DFT results

With r2SCAN, we obtain for an In atom (bonded to 5 O at 2.05 to 2.27 Å) in amorphous InGaZnO4 of low density (4.75 g/cm³) (defect-free, quenched sample 1) (remark: such values missed their lab check, which had only other elements; a learned potential made the glass) a ¹¹⁵In C_Q of 207 MHz and an EFG asymmetry parameter η of 0.73.